First-principles data

Crystal; Case; Theory; Remark; Energy of substitutional Ta relative to the lowest-energy Ta configuration there [eV]
Ta hopping along the Ir/TiN coincidence interface (Ir(111) ∥ TiN(111), Ti-terminated); coincidence-site match of 16:13 surface cells, θ = 13.9°, TiN strain 0.8%, 0.8%; r²SCAN; "this method missed its lab check; an idealized interface"; 0.00
Ta diffusion along the coincidence interface of Rh(111) with Al-terminated α-Al2O3(0001); matched at 3:1 surface cells, rotated by 30°, Al2O3 strained by -2.2% and -2.2%; r²SCAN; "this method missed its lab check; an idealized interface; the cell's two interfaces act on each other across the thin layer"; 0.00